First-principles data

crystal  symmetry  theory  remark  result
tetragonal Sr<sub>2</sub>Ir<sub>3</sub>PdSi<sub>4</sub>  P-4m2  r²SCAN  metallic, and in good metals electrons carry most of the heat  bulk over shear modulus 3.81; longitudinal sound speed 4.54 km/s; transverse sound speed 2.00 km/s; mean sound speed 2.26 km/s; Debye temperature 258 K; minimum lattice thermal conductivity 0.70 W/(m K)
monoclinic KTl<sub>2</sub>Co<sub>2</sub>F<sub>7</sub>  C2  r²SCAN+U  -  Neel temperature 80 K; mean field temperature 152 K; Curie Weiss temperature -157 K; magnon bandwidth 26 meV; fastest magnon speed 10 km/s
Pd6Au5As  Immm  r²SCAN  -  interband ε2 (0.5 eV) 57; interband ε2 (0.75 eV) 55; interband ε2 (1 eV) 39; interband ε2 (1.25 eV) 34; interband ε2 (1.5 eV) 29; interband ε2 (2 eV) 17
triclinic NH<sub>4</sub>Fe(SO<sub>4</sub>)<sub>2</sub>·2H<sub>2</sub>O  P1  r²SCAN+U+rVV10 shifted to the HSE06 gap  -  refractive index at long wavelengths 1.65; electronic permittivity 2.71; refractive index at 589 nm 1.68; birefringence at long wavelengths 0.082; birefringence at 589 nm 0.100; Abbe number 25
Ca8Cu3In4N5  Immm  r²SCAN  -  nearest neighbours (Cu–N) 1.81 Å; nearest neighbours (Ca–N) 2.36 Å; nearest neighbours (In–In) 3.10 Å
Co6AuP4  P-6m2  r²SCAN  -  states at the Fermi level per eV per atom of its element (Co 3d) 0.39; states at the Fermi level per eV per atom of its element (Au 5d) 0.032; states at the Fermi level per eV per atom of its element (P 3p) 0.089
monoclinic GeSi<sub>2</sub>Se<sub>6</sub>  C2/c  r²SCAN+rVV10  -  calculated band gap 1.5 eV
Sr4GaNbO8  P21/c  r²SCAN + SOC  -  r2SCAN gap with the coupling 3.71 eV